compound & space group & method & mean distance from the I site to its 2 nearest neighbours [Å] \\
\hline
RuMnI$_{6}$ & C2/m & r2SCAN+rVV10 & 2.782 \\